According to r2SCAN, Ta14NbAl in Cmmm has a reflectivity at 450 nm of 44 %, a reflectivity at 550 nm of 51 %, a reflectivity at 633 nm of 62 % and a reflectivity at 650 nm of 64 %.

At the r2SCAN level, TiNb2P in Cmcm shows a formation energy of -0.77 eV/atom.

At the r2SCAN level, YPdAsO in P4/nmm shows a reflectivity at 450 nm of 33 %, a reflectivity at 550 nm of 27 %, a reflectivity at 633 nm of 14 % and a reflectivity at 650 nm of 13 %.

According to r2SCAN, Sc2Ga3Al3 in Pmmm has a shear modulus of 66.5 GPa, an elastic modulus of 160 GPa, a Poisson ratio of 0.20, a ρ of 4.69 g/cc, a bulk modulus under hydrostatic loading of 89.5 GPa and a universal elastic anisotropy index of 0.02.

At the r2SCAN+rVV10 level, Al2(SeO3)3·6H2O in P-62c shows a formation energy of -1.38 eV/atom.

At the r2SCAN level, YScRuRh in F-43m shows a formation energy of -0.69 eV/atom.

At the r2SCAN+rVV10 level, RbCeTiSe4 in P21/m shows a theoretical smallest direct band-gap energy E_g,dir of 0.92 eV.

According to r2SCAN, K3Tl3ZnF8 in R-3m has a distance between the nearest zinc and fluorine atoms of 2.07 Å, a distance between the nearest potassium and fluorine atoms of 2.59 Å and a distance between the nearest thallium and fluorine atoms of 2.73 Å.

According to r2SCAN, ZnGa8 in I4/mmm has a cell volume per atom of 17.9 Å³ per atom.

At the r2SCAN+rVV10 shifted to the HSE06 gap level, C10H16N2O4 in P2_1/c shows a refractive index in the long-wavelength limit of 1.61, a clamped-ion dielectric permittivity ε(∞) of 2.60, a 589 nm refractive index of 1.63, a birefringence Δn at long wavelengths of 0.125, a double refraction for 589 nm light of 0.131 and an Abbe value of 40.

According to r2SCAN, CoNiZn4 in Cmmm has a stiffness matrix element C44 of 18.2 GPa, a stiffness matrix element C55 of 66.7 GPa and a stiffness matrix element C66 of 68.2 GPa.

According to r2SCAN, KAsOF4 in P2_1/c has a conduction-band effective mass of 0.86 m₀.